{"formula": "C14H30CuN8O2S2", "sg": "P-1", "xc": "r²SCAN+rVV10", "average volume of copper atoms by Bader partitioning [Å³]": 10.5, "average volume of carbon atoms by Bader partitioning [Å³]": 7.8, "average volume of oxygen atoms by Bader partitioning [Å³]": 16.1, "average volume of nitrogen atoms by Bader partitioning [Å³]": 13.3, "average volume of hydrogen atoms by Bader partitioning [Å³]": 5.6, "average volume of sulfur atoms by Bader partitioning [Å³]": 27.6}
{"formula": "Li2Mg2IrAuIn2", "sg": "P-4m2", "xc": "r2SCAN", "average volume of lithium atoms by Bader partitioning [Å³]": 3.6, "average volume of magnesium atoms by Bader partitioning [Å³]": 6.5, "average volume of iridium atoms by Bader partitioning [Å³]": 35.0, "average volume of gold atoms by Bader partitioning [Å³]": 34.4, "average volume of indium atoms by Bader partitioning [Å³]": 23.8}